First-principles data

- alpha-quartz SiO2 (P3121), (0001) face, 5.5 Å thick layer: HSE06+D3(BJ) theoretical electronic band gap 5.26 eV; vs measured: bulk SiO2 (quartz, P3121): band gap 9.0 eV (approximate)
- HfTiSi2 (P21/m), (010) face, 3.7 Å thick layer: PET-OMAD-S (machine-learned potential) E_surf 2.10 J m⁻²